Computed values

* ZrPt₂S₃Se₃ (P3m1): r²SCAN+D3(BJ) (remark: without LO-TO splitting) top optical phonon 331 cm⁻¹
* Y₂CuAu (Fm3̄m): PET-OMAD-S (machine-learned potential) (remark: without LO-TO splitting) top optical phonon 164 cm⁻¹
* KGaSnS₄ (I4̄), biaxially strained by +1.5% in the (001) plane, cell otherwise fixed: DFT-PBEsol (remark: without LO-TO splitting) top optical phonon 357 cm⁻¹
* ZrGa₂Si (P4/mmm): DFT-PBEsol (remark: without LO-TO splitting) top optical phonon 305 cm⁻¹
* CuAl₆Si₂ (P6̄2m): DFT-PBEsol (remark: without LO-TO splitting) top optical phonon 364 cm⁻¹
* Mg₃ZrAg₄ (P4/mmm): DFT-HSE06 (remark: without LO-TO splitting) top optical phonon 233 cm⁻¹
* SrLaNaSSe₂ (Cmcm): PET-OMAD-S (machine-learned potential) (remark: without LO-TO splitting) top optical phonon 283 cm⁻¹
* Na₂Al₂STeSe₂ (C2), at the lattice parameters of Ag₂Al₂STeSe₂: DFT-r2SCAN (remark: without LO-TO splitting) top optical phonon 450 cm⁻¹
* TiTaW₂Mo₄ (R3̄m): DFT-PBEsol (remark: without LO-TO splitting) top optical phonon 289 cm⁻¹
* Sn₃Si₆C (Imm2), at 4 gigapascals: DFT-r2SCAN (remark: without LO-TO splitting) top optical phonon 520 cm⁻¹
* TaNb₅AsBi₅ (Imm2): MACE-MPA-0 (machine-learned potential) (remark: without LO-TO splitting) top optical phonon 195 cm⁻¹
* Ta₂NbWS₆ (R3): PET-OMAD-S (machine-learned potential) (remark: without LO-TO splitting) top optical phonon 452 cm⁻¹
* AgCu₈ (I4/mmm), biaxially strained by +0.8% in the (001) plane: EAM (force field) (remark: without LO-TO splitting) top optical phonon 257 cm⁻¹
* LiPd₂Sn (Fm3̄m): DFT-PBEsol (remark: without LO-TO splitting) top optical phonon 366 cm⁻¹
* MoAu5 (Cmmm): DFT-HSE06 (remark: not the ground state; without LO-TO splitting) top optical phonon 166 cm⁻¹
* Rh₃AsP (I2₁2₁2₁), biaxially strained by +0.8% in the (100) plane: DFT-PBEsol (remark: without LO-TO splitting) top optical phonon 408 cm⁻¹
* PS (C2/c): r²SCAN+D3(BJ) (remark: without LO-TO splitting) top optical phonon 471 cm⁻¹
* Mn₂AlSi (I4mm): DFT-PBEsol (remark: without LO-TO splitting) top optical phonon 476 cm⁻¹
* Sn2Si3 (Cm): DFT-PBEsol (remark: without LO-TO splitting) top optical phonon 466 cm⁻¹
* MgPb5SSe5 (P2/m): DFT-PBEsol (remark: without LO-TO splitting) top optical phonon 206 cm⁻¹
* rutile SnO₂, biaxially strained by +1.5% in the (100) plane, cell otherwise fixed: HISS (remark: without LO-TO splitting) top optical phonon 779 cm⁻¹ [observed: unstrained SnO2 (rutile, P42/mnm): highest zone-centre phonon = 782 cm⁻¹ (single crystal, B2g)]
* BaAu2SiS3Se (P1): DFT-r2SCAN (remark: without LO-TO splitting) top optical phonon 501 cm⁻¹
* Mn2RuAl3 (P4/mmm): DFT-HSE06 (remark: doubtful; without LO-TO splitting) top optical phonon 400 cm⁻¹
* cubic perovskite BaMoO₃ (Pm3̄m), -1% axial strain in the [001] direction: PET-OMat-S (machine-learned potential) (remark: without LO-TO splitting) top optical phonon 494 cm⁻¹
* YCd₂SbO₆ (R3), at the lattice parameters of YCd₂BiO₆: DFT-PBEsol (remark: without LO-TO splitting) top optical phonon 637 cm⁻¹
* Mn₂Co₃Tl (Cmmm), at the lattice parameters of Mn₂Co₃Al: PET-OMat-S (machine-learned potential) (remark: without LO-TO splitting) top optical phonon 365 cm⁻¹
* α-SnS (Pnma), biaxially strained by +3% in the (001) plane, cell otherwise fixed: MACE-MPA-0 (machine-learned potential) (remark: without LO-TO splitting) top optical phonon 293 cm⁻¹
* Ti3VC3N (R3m): PET-OMat-S (machine-learned potential) (remark: without LO-TO splitting) top optical phonon 707 cm⁻¹
* CsPSSe2 (Immm), +1.6% uniaxial strain along [100], other dimensions held: DFT-HSE06 (remark: without LO-TO splitting) top optical phonon 530 cm⁻¹
* RbIn₄I₅ (I4/m): DFT-PBEsol (remark: without LO-TO splitting) top optical phonon 112 cm⁻¹
* Ba₂MgO₃ (P3̄m1): MACE-MPA-0 (machine-learned potential) (remark: without LO-TO splitting) top optical phonon 437 cm⁻¹
* alpha-ThSi2-type LaSi₂: DFT-PBEsol (remark: without LO-TO splitting) top optical phonon 420 cm⁻¹